formula, functional, remark, result
Imm2 Cu2GeTe3(010) on R-3m CuAlO2(01-12), r2SCAN+rVV10, this method failed a lab check: work of separation, work of separation (WoS) 0.66 J m⁻²
trigonal Ag₂F (101̄0)/tetragonal InGaP₂ (100) [zincblende (110)], r2SCAN+rVV10 with HSE06 band edges, this method failed a lab check: a barrier's change between two metals on one substrate, electron injection barrier 1.21 eV; hole injection barrier 0.57 eV
TiSi₂ (111) [Fddd] on an orthorhombic MgTi₂O₅ (001) substrate, r2SCAN+rVV10, this method failed a lab check: work of separation, work of separation (WoS) 0.98 J m⁻²
R-3m RbLaSe2(10-14) on P63mc BeO(11-20), r2SCAN+rVV10 with HSE06 band edges, -, valence band lineup (RbLaSe₂ measured from BeO) 3.25 eV; conduction band lineup (RbLaSe₂ measured from BeO) -3.48 eV
Hf₂Ga₃ on diamond (100), r2SCAN meta-GGA, -, interfacial energy 3.65 J m⁻²
amorphous Zn₀.₉Hf₀.₁O₀.₈N₀.₂ on Ge, r2SCAN with hybrid band edges, a learned potential made the glass; this method failed its lab check, conduction band lineup (Zn₀.₉Hf₀.₁O₀.₈N₀.₂ measured from Ge) 0.204 eV; valence band lineup (Ge measured from Zn₀.₉Hf₀.₁O₀.₈N₀.₂) 1.706 eV
Pt3Ta on amorphous HfSiO4, r2SCAN with HSE06 band edges, a learned potential made the glass; doubtful, hole injection barrier 3.867 eV
tetragonal ZrO₂ (100) on a cubic Mg₂Ge (110) substrate, r2SCAN+rVV10, -, work of separation (WoS) 1.59 J m⁻²; minimum atom–atom distance between film and substrate 1.92 Å; interfacial dipole shift -1.77 eV
Ni₂Ge on BAs (110), r2SCAN with HSE06 band edges, this method failed a lab check: a barrier's change between two contacts on one III–V crystal; this method failed a lab check: a barrier's change between two nitrides or other such compounds on Si or Ge, electron injection barrier 1.33 eV; hole injection barrier 0.43 eV
HfSSe/MoSeTe heterobilayer, HSE06 with r2SCAN's spin-orbit shift, "unreliable, as it has next to no gap", calculated band gap Eg of MoSeTe 1.592 eV; calculated band gap Eg of HfSSe 1.411 eV
ZnS/Zn0.5625Mg0.4375S on ZnS(001), HSE06 + SOC, -, conduction band lineup (Zn₀.₅₆₂₅Mg₀.₄₃₇₅S measured from ZnS) 0.064 eV; valence band lineup (ZnS measured from Zn₀.₅₆₂₅Mg₀.₄₃₇₅S) 0.345 eV; calculated band gap Eg of ZnS 3.388 eV; calculated band gap Eg of Zn₀.₅₆₂₅Mg₀.₄₃₇₅S 3.797 eV
YAu on AlSb (110), r2SCAN with HSE06 band edges, this method failed its lab check, electron injection barrier 0.62 eV; hole injection barrier 0.95 eV